Computed values

PBEsol gives the (130) surface of Nb4AlC2 [Cmcm] an electron work function of 4.3 eV.
r2SCAN predicts that La6CoPd2 [P-62m, no. 189] has a formation energy from the elements of -0.3 eV atom⁻¹.
r2SCAN gives Sc2BiS [Pnma, no. 62] a shear modulus G of 48 GPa and a Young's modulus E of 119 GPa.
r²SCAN+rVV10 gives KPt2Se3 [R-3m, no. 166] a formation energy from the elements of -0.7 eV atom⁻¹.